Computed values

Calculations on B on Si's site next to N on O's site in alpha-quartz SiO2 [P3221] (charge +1, C1 symmetry, local vibrational mode: the highest of 3) with RPBE at r2SCAN's lattice (remark: its lab check passed, but had no case like this) yield a harmonic frequency ω of 1460 cm-1. With r2SCAN+rVV10, we obtain for the band of the antisymmetric Si-H stretch of SiH3 bonded to Ge (2 modes per cell) at the reacting site after the step SiH3CH3(g) → SiH3* + CH3* (at neighbouring atoms of two dimers in one row (bare Ge and bare Ge)) on otherwise H-terminated Si(001)-2×1 (cell area 2.4 nm²) (remark: the product may have lower forms) an intensity-weighted centroid of the harmonic frequencies of 2214 cm-1, a ν_anh (Morse estimate) of 2137 cm-1 and a harmonic wavenumber after deuteration (H → D) of 1600 cm-1.